Computed values

Compound  Space group  Case  Theory  Remark  Result
Ba2YAlS5  Cmc2_1, orthorhombic  at a temperature of 600 K  r2SCAN+rVV10  -  lattice thermal conductivity within one 100 nm grain (a) 2.0 W/(m K); lattice thermal conductivity within one 100 nm grain (b) 0.58 W/(m K); lattice thermal conductivity within one 100 nm grain (c) 0.82 W/(m K)
1T-zirconium(IV) sulfide  -  -  HSE06+SOC  -  undoped Seebeck coefficient (a, 900 K) -582 μV/K; undoped Seebeck coefficient (c, 900 K) 881 μV/K
BaBiF5  C2/c, monoclinic  -  r²SCAN  -  calculated least direct gap 5.05 eV; calculated band gap with spin-orbit coupling 4.20 eV
Cu2ZrSe3  C2/m, monoclinic  -  r2SCAN+SOC  The undoped crystal's own electrons and holes change the coefficient by 10 μV/K or more up to 10¹⁸ per cm³ at 600 K and up to 10¹⁹ at 900 K, and the second set's often at heavier doping and lower temperature too. Those values, of which some even have their sign reversed, hang on the gap, and on giving electrons and holes the same relaxation time. r2SCAN usually makes a gap too narrow. HSE06 gives these bands a gap of 1.01 eV  undoped Seebeck coefficient (best conducting, 300 K) 66 μV/K; undoped Seebeck coefficient (best conducting, 600 K) -112 μV/K; undoped Seebeck coefficient (best conducting, 900 K) -129 μV/K; undoped Seebeck coefficient (second, 300 K) -166 μV/K; undoped Seebeck coefficient (second, 600 K) -170 μV/K; undoped Seebeck coefficient (second, 900 K) -126 μV/K
magnesium ditantalate  P321, trigonal  -  r²SCAN  -  highest phonon frequency 892 cm-1; mean phonon frequency 392 cm-1; Debye temperature of the mean phonon frequency 752 K; widest phonon gap 114 cm-1; zero point energy 72.9 meV/atom; isochoric specific heat at 298 K 0.342 J/(g K)
FeCrO3  R-3, rhombohedral  at a temperature of 300 K  r2SCAN+U  -  lattice thermal conductivity 17 W/(m K); isotopically pure lattice thermal conductivity 17 W/(m K); lattice thermal conductivity in 100 nm grains 9.3 W/(m K); lattice thermal diffusivity 5.4 mm²/s; isochoric heat capacity 3.08 MJ/(m³ K); heat capacity weighted anharmonic linewidth percent of frequency 1.2
Sc3GaO6  R-3, rhombohedral  -  r²SCAN  -  strongest Raman line 345 cm-1; strongest Raman line percent of area 16; strongest Raman line efficiency 68 ×10⁻⁹ per cm per sr; total Raman efficiency 430 ×10⁻⁹ per cm per sr; mean electronic permittivity 4.18
CaBiCuS3  P21/m  electrons  r2SCAN+SOC  The undoped crystal's own electrons and holes change the coefficient by 10 μV/K or more up to 10¹⁸ per cm³ at 600 K and up to 10¹⁹ at 900 K, and the second set's often at heavier doping and lower temperature too. Those values hang on the gap, and on giving electrons and holes the same relaxation time. r2SCAN usually makes a gap too narrow. HSE06 gives these bands a gap of 1.22 eV  Seebeck coefficient at 300 K (doping 1e+18 per cm³) -519 μV/K; Seebeck coefficient at 300 K (doping 1e+19 per cm³) -322 μV/K; Seebeck coefficient at 300 K (doping 1e+20 per cm³) -131 μV/K; Seebeck coefficient at 300 K (doping 1e+21 per cm³) -27 μV/K
orthorhombic Pt3Si  -  -  r²SCAN  -  mean phonon frequency (Pt) 104 cm-1; mean phonon frequency (Si) 315 cm-1
Ba2FeRuO6  Fm-3m, cubic  -  r2SCAN+U  -  highest phonon frequency 712 cm-1; mean phonon frequency 297 cm-1; Debye temperature of the mean phonon frequency 569 K; widest phonon gap 106 cm-1; zero point energy 55.2 meV/atom; isochoric specific heat at 298 K 0.390 J/(g K)
AlCrMoO6  P42nm  -  r2SCAN+U  without LO-TO splitting  highest zone-center phonon frequency 843 cm⁻¹
CaCu3Fe2Sb2O12  Pn-3  at 300 K  r2SCAN+U  -  lattice thermal conductivity 8.2 W/(m K); isotopically pure lattice thermal conductivity 8.2 W/(m K); lattice thermal conductivity in 100 nm grains 5.1 W/(m K); lattice thermal diffusivity 2.7 mm²/s; isochoric heat capacity 3.01 MJ/(m³ K); heat capacity weighted anharmonic linewidth percent of frequency 1.7